Calculated properties

When Nb substituting for Th in K2BaThS4 in P2/m (1 in 4) is calculated with MACE-MPA-0 (machine-learned potential), the substitution energy is 4.38 eV.

When Si substituting for As in K2CaMgAs2 in P-4m2 (1 in 8) is calculated with MS0, the cell spin magnetic moment is 1 μB and the largest local magnetic moment (spin contribution) is 0.204 μB.

When GaIn2N3Ti9 in P-3m1 is calculated with DFT-HSE06, the DOS within ~0.4 eV of EF is 0.722 states/eV per atom.

When FePd2O6 in P-31m is calculated with r2SCAN+rVV10, the largest local magnetic moment (spin contribution) is 3.462 μB.